DFT results

Compound, Symmetry, Case, Functional, Result
BaCaReS6Sr, I-4, -, PET-OMat-S (machine-learned potential), highest zone-centre vibration of the computed cell 399.2 cm⁻¹
Ga6P5N, Cm, -, r2SCAN, highest zone-centre vibration of the computed cell 627.2 cm⁻¹; energy of mixing from GaP and GaN in the R-3m structure 25.04 meV/atom
ScAl3N4, Pm-3m, -, PBEsol, highest zone-centre vibration of the computed cell 704.6 cm⁻¹; energy of mixing from ScN and AlN in the Fm-3m structure 165.7 meV/atom
PbIBr, -, sheet, r²SCAN+rVV10, highest zone-centre vibration of the computed cell 136.8 cm⁻¹
CaO6PbSrTi, I-4, -, MACE-MPA-0 (machine-learned potential), highest zone-centre vibration of the computed cell 714.5 cm⁻¹
Pt3ZnS5O, Amm2, -, SevenNet-0 (machine-learned potential), highest zone-centre vibration of the computed cell 463.5 cm⁻¹
GaO6Sc3, R3, -, PBEsol, highest zone-centre vibration of the computed cell 641.9 cm⁻¹
SeTe2, C2, -, r²SCAN+D3(BJ), highest zone-centre vibration of the computed cell 185.6 cm⁻¹; energy of mixing from Te and Se in the P3121 structure -18.31 meV/atom
Al4PSb3, P-43m, -, PBEsol, highest zone-centre vibration of the computed cell 363.9 cm⁻¹
Li2SO, P63mc, -, PBE+D3(BJ), highest zone-centre vibration of the computed cell 649.1 cm⁻¹
zinc-blende SiSn, -, -, PBE, highest zone-centre vibration of the computed cell 334.2 cm⁻¹
rock-salt PbTe, -, -, MACE-MPA-0 (machine-learned potential), highest zone-centre vibration of the computed cell 67.23 cm⁻¹
Ca3NSb, Pm-3m, -, r2SCAN, highest zone-centre vibration of the computed cell 432.6 cm⁻¹
Rb2Al2As2O7, Imm2, -, MACE-MPA-0 (machine-learned potential), highest zone-centre vibration of the computed cell 859.9 cm⁻¹
ilmenite-type ZnGeO3, R-3, -, PBE, highest zone-centre vibration of the computed cell 651.6 cm⁻¹
Cu4K3Mo4N8Na, I-4m2, -, PET-OMAD-S (machine-learned potential), highest zone-centre vibration of the computed cell 538.1 cm⁻¹